Computed values

Q: What does r²SCAN+rVV10 with HSE06 band edges give for I-42d AgInS2(101) on I-42d CuGaSe2(101), fit 2?
A: The barrier height for holes going from AgInS2 to CuGaSe2 is -0.623 eV and the barrier height for electrons going from CuGaSe2 to AgInS2 is -0.533 eV.

Q: What does r²SCAN+rVV10 with HSE06 band edges give for the BN/MoxW1−xSe2 (x = 0.75) vdW heterojunction?
A: The barrier height for electrons going from Mo0.75W0.25Se2 to BN is 2.68 eV.

Q: What does HSE06 + SOC give for Zn0.375Cd0.625Se/Zn0.25Cd0.4375Mg0.3125Se0.875Te0.125 on InP(001)?
A: The barrier height for electrons going from Zn0.375Cd0.625Se to Zn0.25Cd0.4375Mg0.3125Se0.875Te0.125 is 0.328 eV, the barrier height for holes going from Zn0.375Cd0.625Se to Zn0.25Cd0.4375Mg0.3125Se0.875Te0.125 is -0.0577 eV, the calculated energy gap of Zn0.375Cd0.625Se is 1.62 eV and the calculated energy gap of Zn0.25Cd0.4375Mg0.3125Se0.875Te0.125 is 1.89 eV.

Task: estimate the r²SCAN+rVV10 result for Fm-3m HfO2(110) on P-3m1 CaCd2As2(10-11).
Answer: ideal work of separation (W_sep) 0.721 J/m2, shortest interatomic distance across the interface 2.30 Å and interface dipole -0.725 eV

Q: What does r²SCAN+rVV10 give for the CaF2(110)–W(110) interface (remark: this method failed a lab check: a work of adhesion's change between two substrates)?
A: The separation work is 0.730 J/m2, the work of adhesion (limited to the metal's work of cohesion) is 0.726 J/m2 and the contact angle (CA) is 145 degrees.

Task: estimate the r²SCAN+rVV10 result for the CrB-type NiB(010)/monoclinic AlGa3N4(010) [wurtzite (11-20)] interface (remark: this method failed a lab check: work of separation).
Answer: ideal work of separation (W_sep) 1.60 J/m2

Task: estimate the r²SCAN+rVV10 with HSE06 band edges result for a film of orthorhombic LaFeO3(100) on cubic ZnS(110).
Answer: barrier height for holes going from LaFeO3 to ZnS -1.10 eV and barrier height for electrons going from ZnS to LaFeO3 -0.842 eV

Q: What does r²SCAN+rVV10 with HSE06 band edges give for the Ca(OH)2/GaS vdW heterojunction?
A: The barrier height for electrons going from GaS to Ca(OH)2 is 2.53 eV.

Task: estimate the r²SCAN+rVV10 with HSE06 band edges result for a cubic ScAl3(110) contact to orthorhombic Al2TiO5(010) (remark: this method failed a lab check: a barrier's change between two metals on one substrate).
Answer: barrier height Φ_Bn 0.377 eV and barrier height Φ_Bp 4.34 eV

Q: What does r²SCAN+rVV10 give for R-3c Zr3O(10-11) on I4/mmm Pt2Si(112)?
A: The ideal work of separation (W_sep) is 4.30 J/m2, the shortest interatomic distance across the interface is 2.59 Å and the Φ(Zr3O) − Φ(Pt2Si) is -2.29 eV.

Q: What does r²SCAN+rVV10 with HSE06 band edges give for a film of rhombohedral GeSb2Te4(0001) on hexagonal WS2(0001), fit 2?
A: The barrier height for holes going from GeSb2Te4 to WS2 is 0.712 eV and the barrier height for electrons going from WS2 to GeSb2Te4 is -0.565 eV.

Q: What does r²SCAN+rVV10 with HSE06 band edges give for the anatase-structured TiO2(101)–Ga(010) interface?
A: The barrier height Φ_Bn is 0.135 eV.

Q: What does r²SCAN+rVV10 give for the rhombohedral Bi2Te3(0001)/tetragonal SrWO4(001) interface?
A: The ideal work of separation (W_sep) is 0.265 J/m2, the shortest interatomic distance across the interface is 3.17 Å and the interface dipole is -0.181 eV.

Q: What does r²SCAN+rVV10 give for the polar orthorhombic hafnia-structured HfO2(110)–Rh(001) interface?
A: The interlayer distance at the interface is 2.01 Å.

Task: estimate the r²SCAN+rVV10 result for the hexagonal Mo2GaC(0001)/tetragonal SnO2(100) interface.
Answer: shortest interatomic distance across the interface 1.94 Å and interface dipole -1.27 eV

Q: What does r²SCAN+rVV10 give for the KBr(001)–Ta(110) interface?
A: The interlayer distance at the interface is 3.09 Å.

Q: What does r²SCAN+rVV10 give for the L12-ordered CuAu3(110)/trigonal CaMg2N2(10-11) interface, fit 2 (remark: this method failed a lab check: work of separation)?
A: The ideal work of separation (W_sep) is 1.60 J/m2.

Q: What does r²SCAN+rVV10 with HSE06 band edges give for Fm-3m Ag(100) on P63/mmc InSe(0001) (remark: this method failed a lab check: a barrier's change between two metals on one substrate)?
A: The barrier height Φ_Bn is -0.255 eV and the barrier height Φ_Bp is 1.38 eV.

Q: What does r²SCAN+rVV10 give for the MAX-phase Ti2GaN(0001)/cubic LaMg(100) interface?
A: The ideal work of separation (W_sep) is 2.48 J/m2, the shortest interatomic distance across the interface is 2.84 Å and the Φ(Ti2GaN) − Φ(LaMg) is 2.37 eV.

Task: estimate the DFT (r2SCAN) result for Cu4Al (111) (No. 198).
Answer: specific surface energy 1.66 J/m2

Task: estimate the r²SCAN+rVV10 result for R-3m PdCoO2(0001) on Fm-3m Cu(111).
Answer: ideal work of separation (W_sep) 4.24 J/m2, shortest interatomic distance across the interface 2.37 Å and Φ(PdCoO2) − Φ(Cu) -0.494 eV

Q: What does r²SCAN+rVV10 with HSE06 band edges give for the CF/Cu2WS4 vdW heterojunction?
A: The barrier height for electrons going from Cu2WS4 to CF is -0.223 eV.

Task: estimate the r²SCAN+rVV10 with HSE06 band edges result for I-42m Zr3GeO8(001) on Cmc21 Si2N2O(110).
Answer: barrier height for holes going from Zr3GeO8 to Si2N2O -1.35 eV and barrier height for electrons going from Si2N2O to Zr3GeO8 -2.28 eV

Task: estimate the dielectric-dependent PBE0 result for amorphous Si0.8Ta0.2O2.1 on 4H-SiC (remark: a learned potential made the glass).
Answer: calculated electronic band gap of the insulating layer 8.24 eV

Task: estimate the r²SCAN+rVV10 with HSE06 band edges result for a film of tetragonal CdSnAs2(110) on cubic Cs2TeCl6(110).
Answer: barrier height for holes going from CdSnAs2 to Cs2TeCl6 2.26 eV and barrier height for electrons going from Cs2TeCl6 to CdSnAs2 -0.736 eV

Task: estimate the r²SCAN+rVV10 result for 1L PdS2 in contact with HfTe2.
Answer: unrelaxed W_sep 0.260 J/m2, equilibrium interlayer distance d_eq 3.29 Å, contact work function 4.86 eV and shift of the vacuum level caused by the 2D overlayer 0.0132 eV

Q: What does r²SCAN+rVV10 give for the cubic SrPd2(111)/hexagonal MoSe2(0001) interface?
A: The shortest interatomic distance across the interface is 2.72 Å and the interface dipole is -1.52 eV.

Q: What does r²SCAN+rVV10 give for R-3m PtCoO2(01-12) on R-3m NaInSe2(10-14) (remark: this method failed a lab check: work of separation)?
A: The ideal work of separation (W_sep) is 0.821 J/m2.

Q: What does r²SCAN+rVV10 give for the rhombohedral RbTmS2(0001)/cubic GaAs(111)B interface?
A: The ideal work of separation (W_sep) is 0.602 J/m2, the shortest interatomic distance across the interface is 2.23 Å and the interface dipole is -4.87 eV.

Task: estimate the r²SCAN+rVV10 with HSE06 band edges result for 1L InSe in contact with Al(111) (remark: this method failed a lab check: a barrier's change between two contacts, against spectra).
Answer: barrier height Φ_Bn 0.203 eV and barrier height Φ_Bp 2.21 eV

Q: What does DFT (r2SCAN) give for AgCdAlTe3 (No. 122)?
A: The bulk modulus K is 45 GPa.

Q: What does DFT (r2SCAN) give for TiCuGeAs (102) (No. 129)?
A: The WF is 4.35 eV.